DFT results

* CrFePd₁₄ (P4/mmm, no. 123): r²SCAN occupation n_3d per Cr atom 4.8, DOS-weighted average of E − EF over occupied Cr 3d states -2.02 eV, occupation n_3d per Fe atom 6.3, DOS-weighted average of E − EF over occupied Fe 3d states -4.15 eV, occupation n_4d per Pd atom 9.3, DOS-weighted average of E − EF over occupied Pd 4d states -2.68 eV
* Sr₂Pd₄ZnIn₃ (P4̄m2, no. 115): r²SCAN occupation n_5p per In atom 2.3, DOS-weighted average of E − EF over occupied In 5p states -2.39 eV
* BaMg₄Ga (Pmma, no. 51): r²SCAN occupation n_5p per Ba atom 6.0, DOS-weighted average of E − EF over occupied Ba 5p states -14.03 eV, occupation n_4s per Ga atom 1.7, DOS-weighted average of E − EF over occupied Ga 4s states -6.32 eV, occupation n_4p per Ga atom 3.9, DOS-weighted average of E − EF over occupied Ga 4p states -2.18 eV
* AuGeTe (Pmn21): r2SCAN+rVV10 occupation n_5d per Au atom 9.5, DOS-weighted average of E − EF over occupied Au 5d states -5.02 eV, occupation n_4s per Ge atom 1.7, DOS-weighted average of E − EF over occupied Ge 4s states -8.12 eV, occupation n_4p per Ge atom 2.5, DOS-weighted average of E − EF over occupied Ge 4p states -3.77 eV
* Gd₃AlVS₇ (P6₃, no. 173): r²SCAN occupation n_3p per S atom 4.7, band center ε_3p − E_VBM of occupied S states -3.40 eV
* CsPuSnCl₆ (P312, no. 149): r2SCAN+U occupation n_5p per Cs atom 6.0, band center ε_5p − E_VBM of occupied Cs states -7.47 eV, occupation n_6d per Pu atom 1.7, occupation n_5f per Pu atom 5.2, band center ε_5f − E_VBM of occupied Pu states -0.54 eV, occupation n_5s per Sn atom 2.0
* YRh₆As₄ (P6̄m2, no. 187): r²SCAN occupation n_4d per Y atom 2.1, DOS-weighted average of E − EF over occupied Y 4d states -3.46 eV, occupation n_4d per Rh atom 8.3, DOS-weighted average of E − EF over occupied Rh 4d states -3.01 eV, occupation n_4s per As atom 1.5, DOS-weighted average of E − EF over occupied As 4s states -12.62 eV
* Pd₂Cu (P6₃/mmc, no. 194): r²SCAN occupation n_4d per Pd atom 9.4, DOS-weighted average of E − EF over occupied Pd 4d states -2.40 eV, occupation n_3d per Cu atom 9.8, DOS-weighted average of E − EF over occupied Cu 3d states -1.93 eV
* Sc₃SbSe₂ (C2/c, no. 15): r²SCAN occupation n_4p per Se atom 4.8, DOS-weighted average of E − EF over occupied Se 4p states -5.14 eV
* Ba7RhAu3 (Cm): r²SCAN occupation n_5p per Ba atom 6.0, DOS-weighted average of E − EF over occupied Ba 5p states -14.39 eV, occupation n_4d per Rh atom 9.1, DOS-weighted average of E − EF over occupied Rh 4d states -1.91 eV, occupation n_5d per Au atom 9.9, DOS-weighted average of E − EF over occupied Au 5d states -4.60 eV
* Ca₂V₂O₇ (calcium pyrovanadate) (P1̄, no. 2): r²SCAN occupation n_3d per V atom 2.9, band center ε_3d − E_VBM of occupied V states -2.99 eV, occupation n_2p per O atom 4.9, band center ε_2p − E_VBM of occupied O states -1.86 eV
* Ti6VSb2 (P-62m): r²SCAN occupation n_3d per Ti atom 3.0, DOS-weighted average of E − EF over occupied Ti 3d states -1.49 eV, occupation n_3d per V atom 4.1, DOS-weighted average of E − EF over occupied V 3d states -1.57 eV, occupation n_5s per Sb atom 1.5, DOS-weighted average of E − EF over occupied Sb 5s states -10.49 eV
* K₂TlCeBr₆ (P2₁/c, no. 14): r2SCAN+U occupation n_3p per K atom 6.0, band center ε_3p − E_VBM of occupied K states -13.27 eV, occupation n_6s per Tl atom 2.0, band center ε_6s − E_VBM of occupied Tl states -4.13 eV, occupation n_6p per Tl atom 0.8, occupation n_5d per Ce atom 1.6
* Ta₄Fe₇Si₆ (Im3̄m, no. 229): r²SCAN occupation n_5d per Ta atom 4.1, DOS-weighted average of E − EF over occupied Ta 5d states -3.56 eV, occupation n_3d per Fe atom 7.0, DOS-weighted average of E − EF over occupied Fe 3d states -2.41 eV, occupation n_3p per Si atom 3.0, DOS-weighted average of E − EF over occupied Si 3p states -4.55 eV
* Ba₄Pd₂PtO₁₀ (P2₁/c, no. 14): r²SCAN occupation n_2p per O atom 5.1, band center ε_2p − E_VBM of occupied O states -2.65 eV
* ZnScVO₄ (C2/m, no. 12): r2SCAN+U occupation n_2p per O atom 5.1, band center ε_2p − E_VBM of occupied O states -4.16 eV